First-principles data

hydroxylated α-Al2O3(0001) with 15.3 bridging OH per nm², recoil ejection of H from the surface, 5.321 eV H recoil perpendicular to and away from the surface, outermost site, 1 H–O surface bond, cell area 1.37 nm², 0 K, one run
functional: r²SCAN molecular dynamics
maximum restoring force on the H atom: 6.13 eV/Å
vertical distance risen by H at the point of strongest force: 0.35 Å
zenith angle of the direction of travel as the ejected H clears the surface: 24 degrees
in-plane Ek of the H recoil as it escapes the surface: 0.04 eV
substrate kinetic energy as the hydrogen atom escapes from the surface: 0.07 eV
maximum atomic displacement in the slab as the H atom clears the surface: 0.19 Å